Computed values

vanadium disilicide (P6222), C40 phase, under uniaxial tensile stress along [10-10] by r2SCAN meta-GGA → elastic modulus E in the small-strain limit 380 GPa
lithium fluoride (Fm-3m), under uniaxial tension along [111], all other stress components relaxed by r2SCAN meta-GGA → elastic modulus E in the small-strain limit 164 GPa
Sb2Te3 (R-3m), tetradymite structure, in tension along [2-1-10], other stresses relaxed by r2SCAN+rVV10 → elastic modulus E in the small-strain limit 57 GPa
titanium trialuminide (I4/mmm), D0₂₂, uniaxial tension along [001], other stresses relaxed by r2SCAN meta-GGA → elastic modulus E in the small-strain limit 222 GPa